Mo5Pt4(110) slab in No. 139, 11.8 Å film / HISS / calculated band gap 0.00 eV
Ba3SrPt2O9 in No. 164, K_Ba (9-fold site), 1 in 6 / r2SCAN / density of states within about 0.4 eV of the Fermi level 0.674 states/eV per atom